DFT results

| formula | symmetry | method | remark | ΔEf [eV per atom] |
|---|---|---|---|---|
| AgSr2LaSe4 | P2/m | r²SCAN | - | -1.88 |
| VMoN | P31m | PET-OMat-S (machine-learned potential) | - | -0.69 |
| LaNi2AsN | Cmcm | SevenNet-l3i5 (machine-learned potential) | - | -0.79 |
| HfSiS4 | I41/amd | LDA | doubtful: it includes the strain energy of another functional's geometry | -1.15 |
| RbKNa2SeS | Imm2 | r²SCAN+D4 | doubtful: it includes the strain energy of another functional's geometry | -1.30 |
| Mg3TiIr4 | P4/mmm | LAK | - | -0.70 |
| WTi3C4 | P-6m2 | r²SCAN+D3(BJ)-ATM | - | -0.24 |
| In4Al3P2Sb5 | R3m | HSE | - | -0.24 |
| In6P3AsSb2 | P3m1 | optB86b-vdW | doubtful: it includes the strain energy of another functional's geometry | -0.10 |
| Mn2FeCo3Si6 | C2/m | LDA | doubtful: it includes the strain energy of another functional's geometry | -0.62 |
| Hf4GaSnN2 | P-6m2 | WC | doubtful: it includes the strain energy of another functional's geometry | -1.17 |
| Cs3RbCa4As2Sb2 | I4mm | vdW-DF2 | - | -0.94 |
| HfMoC | Fmmm | r²SCAN-L | - | -0.05 |
| Al5NAs4 | Imm2 | optB86b-vdW | doubtful: it includes the strain energy of another functional's geometry | -0.54 |
| K2MnI5Br | I4mm | PET-OMat-S (machine-learned potential) | - | -0.99 |
| CrCo3 | Pm-3m | OFR2 | - | 0.08 |